Calculated properties

[PBE] SmZn3 (No. 62): ρ_calc = 7.48 g/cm3, E_compound − E_competing phases = -4 meV/atom, electronic density of states at the Fermi level N(E_F) = 0.54 per eV per atom
[r2SCAN+U] F7Na3U (No. 76): ρ_calc = 4.41 g/cm3, E_compound − E_competing phases = 44 meV/atom [experimental value: F7Na3U (tetragonal, I4/mmm): density 4.49 g/cm³]
[r2SCAN+rVV10] H4LuNaO8Si2 (No. 5): ρ_calc = 4.41 g/cm3, E_compound − E_competing phases = 36 meV/atom, cohesive energy E_c = 5.33 eV/atom
[r2SCAN] TlPt2O4 (P-1): ρ_calc = 12.08 g/cm3, cohesive energy E_c = 4.24 eV/atom, electronic density of states at the Fermi level N(E_F) = 0.233 per eV per atom
[r2SCAN] Al2Nb (No. 141): ρ_calc = 5.05 g/cm3, E_compound − E_competing phases = 49 meV/atom, cohesive energy E_c = 4.94 eV/atom, electronic density of states at the Fermi level N(E_F) = 0.22 per eV per atom
[r2SCAN] Ni3GeAs5 (Pmn21): ρ_calc = 7.11 g/cm3, E_compound − E_competing phases = 20 meV/atom, cohesive energy E_c = 3.82 eV/atom, electronic density of states at the Fermi level N(E_F) = 0.31 per eV per atom
[r2SCAN+D4] ClTe (No. 12): ρ_calc = 4.51 g/cm3, E_compound − E_competing phases = 31 meV/atom
[PBE] KSrVS4 (P21): ρ_calc = 2.60 g/cm3, E_compound − E_competing phases = -42 meV/atom, cohesive energy E_c = 4.25 eV/atom
[r2SCAN] Ag2Br6Pd (No. 70): ρ_calc = 5.44 g/cm3, cohesive energy E_c = 2.36 eV/atom
[r2SCAN] FeNiSi (No. 62): ρ_calc = 6.93 g/cm3, E_compound − E_competing phases = 32 meV/atom, cohesive energy E_c = 5.02 eV/atom, electronic density of states at the Fermi level N(E_F) = 0.33 per eV per atom
[r2SCAN] Ra2GaNbO6 (Fm-3m): ρ_calc = 8.63 g/cm3, E_compound − E_competing phases = 39 meV/atom, cohesive energy E_c = 5.74 eV/atom
[r2SCAN] CI2La2 (No. 166): ρ_calc = 5.51 g/cm3, cohesive energy E_c = 4.70 eV/atom